DFT results

FeSi-type CoSi, silicon-site iron (FeSi), 1 of 16 replaced by PBEsol (remark: doubtful: the moment doesn't fit the electron count, so bands are partly filled on this k-mesh) => M$_{tot}$ per cell 4.671 μ_B, maximum spin magnetic moment on a single atom 2.797 μ_B
rhombohedral TaInMn$_2$O$_6$ (R3), oxygen-site sulfur (SO) (site 1 of 2), 1 of 24 replaced by r²SCAN+rVV10 => M$_{tot}$ per cell 0.000 μ_B, maximum spin magnetic moment on a single atom 4.311 μ_B